Simulation summary

With r²SCAN+rVV10, we obtain for Cs1 Li1 S2 Sn1 (space group C2/m) a hole effective mass at 3° from the normal to the ab plane of 0.80 mₑ, an effective mass of holes at 3° to the a-axis of 2.1 mₑ and a b-axis hole effective mass of 6.6 mₑ.
Calculations on Nb5Mo4Au (space group P4/mmm) with r2SCAN meta-GGA yield a modulus of rigidity of 61.0 GPa, a Young's modulus E of 167 GPa, a Poisson's ratio of 0.37, a density ρ of 10.2 g/cc, a bulk modulus of elasticity of 212 GPa and a Ranganathan–Ostoja-Starzewski anisotropy index of 0.46.
With r2SCAN meta-GGA, we obtain for Hf1 Nb1 Rh1 Ti1 (space group P4mm) a 4d orbital population per Rh atom (occupied states) of 8.3 and an occupied Rh 4d band center relative to the Fermi level of -3.19 eV.
Calculations on Ta1 V1 W2 (space group Fm-3m) with r2SCAN meta-GGA yield a Ta-5d N(EF) per eV per Ta atom of 0.56, a V-3d N(EF) per eV per V atom of 0.82 and a W-5d N(EF) per eV per W atom of 0.69.
Calculations on Co3 Ge1 Zr2 (space group R-3m) with r2SCAN meta-GGA yield a density of states at the Fermi energy of 0.62 per eV per atom.
With r2SCAN meta-GGA, we obtain for Cl3 La4 N1 S3 (space group P63mc) a stiffness coefficient c11 of 91.7 GPa, a stiffness coefficient c12 of 50.6 GPa, a stiffness coefficient c13 of 35.6 GPa, a stiffness coefficient c33 of 112 GPa and a stiffness coefficient c44 of 18.1 GPa.
With r2SCAN meta-GGA, we obtain for Ni1 Rh1 Y3 (space group P21/m) a bare Drude plasma energy of 2.50 eV, a lowest unscreened intraband plasma energy over electric-field directions of 2.16 eV, a lowest plasmon frequency of 12.53 eV, a Q_LSP (−ε′/ε″) at 633 nm of 0.01, a solar absorptance of an opaque sample of 44 % and a T_lum (film thickness 10 nm) of 25 %.
With r2SCAN meta-GGA, we obtain for Ag2 Cu1 F6 (space group P21/c) a dNN(Cu–F) of 1.89 Å and a dNN(Ag–F) of 2.18 Å.